{"formula": "Al1 S4 W1", "sg": "Cmmm", "case": "+5.4% shear, axes [100] and [001]", "xc": "optPBE-vdW", "remark": "without LO-TO splitting", "highest zone-center phonon frequency [cm⁻¹]": 450}
{"formula": "half-Heusler TiPtGe", "case": "+0.75% uniaxial strain parallel to [110]", "xc": "DFT (PBEsol)", "lowest optical phonon at the zone centre (negative if imaginary) [cm⁻¹]": 195.8, "mean electronic relative permittivity": 19.24, "long-wavelength refractive index (mean over directions)": 4.386}
{"formula": "S6 Se1 Sn4 Te1", "sg": "R3m", "xc": "HSE06 hybrid DFT", "density [g/cm³]": 4.775, "mean distance to the nearest neighbour [Å]": 2.611, "lattice constant a [Å]": 7.651, "lattice constant c [Å]": 17.98, "mean distance from Se to its 3 nearest neighbours [Å]": 2.704, "mean distance from Te to its 3 nearest neighbours [Å]": 2.866}
{"formula": "Pd5 V1", "sg": "Cmmm", "xc": "WC", "density of states within about 0.2 eV of the Fermi level [states/eV per atom]": 1.055, "spin polarisation near the Fermi level [%]": 34.98, "largest spin moment on one atom [μB]": 0.755}